Simulation summary

| Formula | Space group | System | Method | Mean distance to the nearest neighbour [Å] | Distance between the film's outermost nuclei [Å] | Shortest distance between two atoms [Å] |
|---|---|---|---|---|---|---|
| (100)-oriented tetragonal NbMo surface | #129 | 4.5 Å thick film | r²SCAN | 2.573 | 2.376 | 2.546 |